Simulation summary

When c-[C(C(C)(CH2))CCHC(CH3)(O)CHCH]* → c-[C(C(C)(CH2))CCC(CH3)(O)CHCH]* + H* on Ru(10-11) is calculated with harmonic transition-state theory on r²SCAN+rVV10//rev-vdW-DF2 (remark: the same calculation in rev-vdW-DF2 missed its lab check on barriers), the base-10 logarithm of the forward reaction rate constant in s⁻¹ at 200 °C is 7.8, the base-10 logarithm of the forward reaction rate constant in s⁻¹ at 300 °C is 8.8, the base-10 logarithm of the forward reaction rate constant in s⁻¹ at 400 °C is 9.5 and the lg(k_rev/s⁻¹) at 300 °C, site-normalised, unit coverages is 6.4.